Simulation summary

## an O dangling bond (backed by one Si) with added H near the interface of SiO2 on Si(001) (model 3), 5.4 Å into the amorphous SiO2 from interface 1
r2SCAN meta-GGA results
remark: one site in one model; shallow levels aren't counted; a lower structure may be missing
charge state of lowest formation energy over the whole Si band gap: 0.00 e